DFT results

We ran r²SCAN+rVV10 on a substrate-free ZrO2 film with a thickness of 12 cation layers, cut parallel to the (001) plane of the polar Pca21 crystal (polar axis c, bare, faces named by its polarization as cut) (remark: not checked against measurements; the film left that phase as it relaxed, and what it became depends on the search) and found that its effective coordination number in cation layer 7 (counted from the polarization's positive face) is 6.7, its effective coordination number in cation layer 8 (counted from the polarization's positive face) is 6.7, its effective coordination number in cation layer 9 (counted from the polarization's positive face) is 6.8, its effective coordination number in cation layer 10 (counted from the polarization's positive face) is 6.8, its effective coordination number in cation layer 11 (counted from the polarization's positive face) is 6.7 and its effective coordination number in cation layer 12 (counted from the polarization's positive face) is 5.3.
When the reaction Al* + Hacac(g) → Al(acac)* + H* (on O) at a top Al atom (originally bonded to 3 O) on amorphous Al2O3 with an unpassivated surface (1.11 nm² cell) is calculated with HSE06-D3(BJ)//r²SCAN+rVV10 (remark: not checked against measurements; one patch of a glass that a learned potential made), the reaction energy of the ligand's uptake is -3.08 eV.
We ran HSE06 on hexagonal tantalum diboride (remark: not checked against measurements) and found that its product ρλ of resistivity and mean free path (constant mean free path, along a) is 5.83 ×10⁻¹⁶ Ω m², its product ρλ of resistivity and mean free path (constant mean free path, along c) is 5.61 ×10⁻¹⁶ Ω m² and its product ρλ of resistivity and mean free path (constant mean free path, averaged over directions) is 5.75 ×10⁻¹⁶ Ω m².
When the removal of one surface atom as TiF4(g) on hydroxylated anatase TiO2(001) with 4.7 × 10¹⁴ terminal OH cm⁻² and 6.2 × 10¹⁴ adsorbed HF cm⁻² (1.28 nm² cell) is calculated with r²SCAN+rVV10 (remark: not checked against measurements; a rebuilt layer, which a real surface needn't reach; an upper bound), the removal energy (at the easiest site found, with any ligands taken from the surface) is 3.90 eV.
When a C atom (bonded to H, 2 C and Zr; one of 5 alike) of intact adsorbed ZrCp(NMe2)3 on clean TiN(100) slab (coverage 0.86 per nm²) is calculated with r²SCAN on r²SCAN+rVV10 geometries, the Bader charge of C (ground state) is -0.17 e and the range of the initial-state C 1s shifts over the like atoms (highest less lowest) is 0.05 eV.
When the aqueous cleavage of the Si-N bond of SiF3-N(SiH3)2 (a cluster model of silicon nitride) by HF with acetic acid (3 further explicit waters, etchant at 1 mol/L, its parts already together, associative path) is calculated with r²SCAN-D4/SMD//B3LYP-D4 (remark: this method missed its lab check), the Gibbs energy of the third intermediate relative to the separated reactants (adduct, 25 °C) is -29.5 kJ/mol, the Gibbs energy of the fourth intermediate relative to the separated reactants (adduct, 25 °C) is -24.0 kJ/mol, the Gibbs energy of the fifth transition state relative to the separated reactants (Si-N breaks, 25 °C) is -14.4 kJ/mol and the Gibbs energy of the product complex relative to the separated reactants (25 °C) is -39.1 kJ/mol.
We ran RPBE on interstitial B at the coincidence interface of Al-terminated θ-CuAl2(001) with TiN(001) (one solute atom per 0.72 nm², matched at 1:4 surface cells, rotated by 0°, TiN strained by 0.3% and 0.3%) (remark: the same calculation in r2SCAN missed its lab check; an idealized interface, with no sites tried inside the TiN) and found that its Rice-Wang change in the work of separation per solute atom (negative if embrittling) (solute on the TiN fracture surface) is 0.78 eV.
We ran ωB97M-V/SMD//B3LYP-D4 with no outer waters on [Au(OH)(H2O)] in water (linear, singlet) and found that its Wiberg bond order from Au to hydroxide is 0.50 and its Wiberg bond order from Au to water is 0.26.